Calculated properties

Compound, Space group, System, Theory, Remark, Surface energy [J/m²]
orthorhombic Ti3W13, "Amm2, no. 38", (131) facet, DFT-r2SCAN, -, 3.5
L10 TiIr, -, (212) facet, DFT-r2SCAN, -, 2.2
monoclinic RhGeTe4, "C2/m, no. 12", (100) facet, r²SCAN+rVV10, -, 0.3
tetragonal FeGaAl, "P4/nmm, no. 129", (001) facet, DFT-r2SCAN, -, 1.2
Ag2HgSiTe4, I-42m, "(001) surface, another cut", r²SCAN+rVV10, may be polar, 0.9
orthorhombic TlPb2Se3, "Immm, no. 71", (105) facet, r²SCAN+rVV10, -, 0.4
Sc5Sn, Cmmm, (100) surface, DFT-r2SCAN, -, 1.2
HfTa2C2, Immm, (011) surface, DFT-PBEsol, -, 2.9